Calculated properties

Calculations on Hf4Ag3Au5 (I4mm, No. 107) with DFT-PBEsol yield a DOS within ~0.4 eV of EF of 0.385 states/eV per atom.
Calculations on PtCu15 (P-6m2, No. 187) with DFT-PBEsol yield a DOS within ~0.4 eV of EF of 0.356 states/eV per atom.
With HSE12, we obtain for Au6In5Bi (R32, No. 155) (+4.5% uniaxial deformation along [1-100]) a DOS within ~0.4 eV of EF of 0.298 states/eV per atom and an applied uniaxial stress (σ > 0 for tension) of 1.985 GPa.
With DFT-r2SCAN, we obtain for ordered Cs0.75K0.25O2 (C2, No. 5) (at the lattice parameters of Cs3RbO8) a DOS within ~0.4 eV of EF of 1.333 states/eV per atom.
Calculations on Ni2GeS4 (Fd-3m, No. 227) (biaxially strained by -1.5% in the (001) plane) with vdW-DF3-opt1 yield a DOS within ~0.4 eV of EF of 0.663 states/eV per atom, an E_strained − E_unstrained of 1.193 meV per atom and a direction-averaged in-plane stress σip (positive for tension) of -0.552 GPa.
With HSEsol, we obtain for ZrTaC2 (P-3m1, No. 164) a DOS within ~0.4 eV of EF of 0.196 states/eV per atom, a VRH shear modulus G of 225.8 GPa, a modulus of elasticity (Hill average) of 542.3 GPa, a C11 of 591.1 GPa, a C12 of 146.5 GPa and a C13 of 169.1 GPa.
With DFT (LDA), we obtain for Ca3W2O7 (I4/mmm, No. 139) a DOS within ~0.4 eV of EF of 0.350 states/eV per atom.
Calculations on Ba4Rh2AgAuN2 (P4/mmm, No. 123) (P4/mmm ordering, 100% unlike pairs) with DFT-PBEsol yield a DOS within ~0.4 eV of EF of 0.407 states/eV per atom and a total-energy difference E − E(ordered I4/mmm) of -0.055 meV per atom.